Calculated properties

AuAg in P4/mmm
functional: PBEsol
volume: 16.7 Å³ per atom

TaV2W3 in Cmmm, -1.5% uniaxial strain along [100]
functional: LDA
longest distance from V to its first shell of neighbours: 3.055 Å
mean transverse strain: 0.524 %